## Pd$_{2}$YMg$_{2}$ (space group No. 139), in the unit cell of Mg$_{2}$YNi$_{2}$
DFT-r2SCAN results
lowest q = 0 optical phonon frequency ν$_{opt}$ (minus sign if imaginary): 105.5 cm-1

## WNb$_{2}$Zr$_{3}$N$_{6}$ (space group No. 156)
MACE-MPA-0 (machine-learned potential) results
lowest q = 0 optical phonon frequency ν$_{opt}$ (minus sign if imaginary): 64.23 cm-1

## HfSSe (space group No. 156), biaxially strained by -2.4% in the (0001) plane
r²SCAN+D3(BJ) results
lowest q = 0 optical phonon frequency ν$_{opt}$ (minus sign if imaginary): 18.72 cm-1

## MgSn2WO6 (space group R3)
DFT-r2SCAN results
remark: doubtful
lowest q = 0 optical phonon frequency ν$_{opt}$ (minus sign if imaginary): 42.52 cm-1

## CdSiN$_{2}$ (space group No. 122), biaxially strained by -2.4% in the (001) plane
SOGGA results
lowest q = 0 optical phonon frequency ν$_{opt}$ (minus sign if imaginary): 124.3 cm-1
mean electronic dielectric constant ε$_{∞}$: 5.778
long-wavelength index of refraction (isotropic average): 2.404
refractive index difference n$_{e}$ − n$_{o}$: -0.066

## Rb2LiBi (space group Cmcm)
DFT-PBEsol results
lowest q = 0 optical phonon frequency ν$_{opt}$ (minus sign if imaginary): 39.52 cm-1

## Li$_{5}$PS (space group No. 123), -0.8% [001] uniaxial strain
DFT-r2SCAN results
lowest q = 0 optical phonon frequency ν$_{opt}$ (minus sign if imaginary): 159.8 cm-1
mean electronic dielectric constant ε$_{∞}$: 5.195
long-wavelength index of refraction (isotropic average): 2.279
refractive index difference n$_{e}$ − n$_{o}$: -0.024

## Ta$_{4}$Ti$_{4}$SiGe$_{3}$ (space group No. 38), biaxially strained by +2.4% in the (100) plane
DFT-PBEsol results
lowest q = 0 optical phonon frequency ν$_{opt}$ (minus sign if imaginary): -49.04 cm-1

## RbCsBr$_{2}$F$_{2}$ (space group No. 107), at a pressure of 1 GPa
DFT-PBEsol results
lowest q = 0 optical phonon frequency ν$_{opt}$ (minus sign if imaginary): 36.73 cm-1
mean electronic dielectric constant ε$_{∞}$: 3.004
long-wavelength index of refraction (isotropic average): 1.733
refractive index difference n$_{e}$ − n$_{o}$: 0.436

## SrBaSi (space group No. 216)
DFT-PBEsol results
lowest q = 0 optical phonon frequency ν$_{opt}$ (minus sign if imaginary): 97.16 cm-1

## Ca$_{2}$SF$_{2}$ (space group No. 164), +1.5% [0001]/[1-100] shear strain
r²SCAN+D4 results
lowest q = 0 optical phonon frequency ν$_{opt}$ (minus sign if imaginary): 157.3 cm-1
mean electronic dielectric constant ε$_{∞}$: 3.181
long-wavelength index of refraction (isotropic average): 1.784

## PdCrHf$_{2}$ (space group No. 225)
DFT-r2SCAN results
lowest q = 0 optical phonon frequency ν$_{opt}$ (minus sign if imaginary): 147.3 cm-1

## AlGa$_{5}$P$_{2}$As$_{4}$ (space group No. 146), +1.2% [1-100] uniaxial strain
DFT-r2SCAN results
lowest q = 0 optical phonon frequency ν$_{opt}$ (minus sign if imaginary): 68.33 cm-1

## MgMn5SSe5 (space group Cm)
SevenNet-0 (machine-learned potential) results
remark: not the ground state
lowest q = 0 optical phonon frequency ν$_{opt}$ (minus sign if imaginary): 68.02 cm-1

## Ga$_{2}$Au$_{2}$Ba (space group No. 139)
HSE12s results
lowest q = 0 optical phonon frequency ν$_{opt}$ (minus sign if imaginary): 55.42 cm-1

## hcp Co (space group P63/mmc), +3% shear strain between [1-100] and [0001]
EAM (force field) results
lowest q = 0 optical phonon frequency ν$_{opt}$ (minus sign if imaginary): 130.1 cm-1